Computed values

PET-OMat-S (machine-learned potential) run on monoclinic RbKAuAs (P2₁/m, monoclinic) (remark: without LO-TO splitting) finished: highest zone-center phonon frequency = 197 cm-1
PET-OMat-S (machine-learned potential) run on ZrCu4Al8 (I4/mmm) (remark: without LO-TO splitting) finished: highest zone-center phonon frequency = 405 cm-1
PET-OMat-S (machine-learned potential) run on MgTa2S4 (Pnnm) (remark: without LO-TO splitting) finished: highest zone-center phonon frequency = 395 cm-1
MACE-MPA-0 (machine-learned potential) run on tetragonal Sn₂ZrPbO₆ (P4mm, tetragonal) (remark: without LO-TO splitting) finished: highest zone-center phonon frequency = 680 cm-1
PET-OMat-S (machine-learned potential) run on rhombohedral RbCoS₂ (R-3m, rhombohedral) (remark: without LO-TO splitting) finished: highest zone-center phonon frequency = 326 cm-1
PET-OMat-S (machine-learned potential) run on tetragonal In₂AsB₂P₅ (I-4m2, tetragonal) (remark: doubtful: it relaxed to a cell whose proportions differ from the given one's by over 8%; without LO-TO splitting) finished: highest zone-center phonon frequency = 660 cm-1
PET-OMAD-S (machine-learned potential) run on Pb4Ga4GeS12 (P-421c), +2.4% biaxial strain in the (001) plane (remark: without LO-TO splitting) finished: highest zone-center phonon frequency = 384 cm-1
PBEsol run on CsCl-type CuTi (remark: without LO-TO splitting) finished: highest zone-center phonon frequency = 206 cm-1